DFT results

Task: estimate the r2SCAN molecular dynamics result for the recoil ejection of Co from the surface of pristine cobalt (0001) surface (0.63 nm² cell at 0 K, one run after an energy transfer of 6.708 eV knocks the outermost Co outward along the normal, initially 9 Co–Co bonds to the surface).
Answer: atomic-sphere-projected spin magnetic moment of the cobalt at 12.77 fs into the trajectory 2.05 Bohr magnetons, atomic-sphere-projected spin magnetic moment of the cobalt at 23 fs into the trajectory 2.18 Bohr magnetons, atomic-sphere-projected spin magnetic moment of the cobalt at 36.3 fs into the trajectory 2.26 Bohr magnetons, atomic-sphere-projected spin magnetic moment of the cobalt at 48.68 fs into the trajectory 2.29 Bohr magnetons, atomic-sphere-projected spin magnetic moment of the cobalt at 65.88 fs into the trajectory 2.32 Bohr magnetons and atomic-sphere-projected spin magnetic moment of the cobalt at 86.93 fs into the trajectory 2.39 Bohr magnetons